Computed values

Within r2SCAN, TiTaCr₂N₄ [Pmm2] (pressure: 4.5 GPa) (remark: doubtful) is found to have a density of states within about 0.2 eV of the Fermi energy of 0.398 states/eV per atom, an electron spin polarization in an energy window around EF of 5.52 % and a largest local spin magnetic moment μ_spin of 2.627 Bohr magnetons.

BaSrIn₂ [R3m] was studied in WC (remark: without LO-TO splitting), where its highest phonon wavenumber at q = 0 (without LO–TO splitting) equals 143 1/cm.

Ni₂SiGe [Fm3̄m] (pressure: 12 GPa) was studied in rev-vdW-DF2, where its density of states within about 0.2 eV of the Fermi energy equals 0.385 states/eV per atom and its Fermi-surface average of vF equals 6.525 10⁵ m/s.

Ta₈Ge [I4/mmm] (constrained to the Ta₈In lattice) was studied in r²SCAN+SOC, where its density of states within about 0.2 eV of the Fermi energy equals 0.928 states/eV per atom.

Within SCAN, Pt₅Al₆ [Immm] is found to have a density of states within about 0.4 eV of the Fermi energy of 0.298 states/eV per atom.

Within PBEsol, Bi₁₂HfO₂₀ [I23] is found to have a conduction-band effective mass of 0.49 m₀.

MnN₂Se₂ [P3̄m1] was studied in vdW-DF-cx, where its atomic volume equals 21.0 Å3/atom.

rock-salt SrO [Fm-3m] was studied in r2SCAN, where its bulk elastic modulus equals 94 GPa. As measured, it has a bulk modulus of 89.26 GPa (rock salt, single crystal, 298 K, isothermal, ultrasonic pulse).

In₃GaTeSe₂S [P2/m] ([100], [010] shear strain component = +2.25%) was studied in MACE-MPA-0+D3(BJ) (machine-learned potential), where its strain energy equals 0.889 meV atom⁻¹ and its stress in shear equals 0.436 GPa.

Mo₂Co [I4/mcm] was studied in PET-OMat-S (machine-learned potential), where its lowest Γ-point phonon frequency excluding acoustic modes (imaginary reported as negative) equals 151.8 1/cm.

Within HSE03, Ta3MoC4 [R-3m] is found to have a density of states within about 0.2 eV of the Fermi energy of 0.302 states/eV per atom.

BaCrPO₆ [P312] (constrained to the BaMoPO₆ lattice) was studied in PBEsol, where its bulk elastic modulus equals 86 GPa.

Within PBEsol, Ru₃Co₂Si₅ [R3̄m] is found to have an enthalpy of formation of -0.55 eV/atom.

Within PET-OMAD-S (machine-learned potential), Mg₂Pt₄AlGa₃ [Pmm2] is found to have a configurational energy (Fmm2 ordering taken as zero) of 0.706 meV atom⁻¹.

Within LDA, LiCd₂GaSe₄ [I4̄] is found to have an atomic volume of 24.7 Å3/atom.

Within GFN1-xTB (tight binding), Ga₂Al₂NP₃ [P3m1] is found to have an arithmetic mean of the Voigt and Reuss shear moduli of 34.73 GPa, a polycrystalline Young's modulus (Hill) of 89.96 GPa, a C11 of 125.7 GPa, a C12 of 56.33 GPa, a C13 of 38.66 GPa and a C33 of 140.3 GPa.